Computed values

(3-dimethylaminopropyl)dimethylindium adsorbed on bare wurtzite ZnO(10-10), coverage 0.75 per nm², intact by r2SCAN+rVV10 (remark: not checked against measurements; partly dissociated, with a bond stretched by over 18%) → adsorption energy (negative if bound) -2.41 eV
monoclinic ZrO2 [P21/c], Mo atom occupying a Zr lattice site (Mo_{Zr}), μ_tot(q = +1) = 1 μB, μ_tot(q = 0) = 2 μB by DD-r2SCAN (remark: such values missed their lab check) → relaxation energy (charge +1, from the geometry of charge 0) 1.01 eV, Huang Rhys factor (charge +1, from the geometry of charge 0) 19, effective phonon energy (charge +1, along the +1/0 configuration coordinate) 48 meV, relaxation energy (charge 0, from the geometry of charge +1) 1.09 eV, Huang Rhys factor (charge 0, from the geometry of charge +1) 21, effective phonon energy (charge 0, along the +1/0 configuration coordinate) 47 meV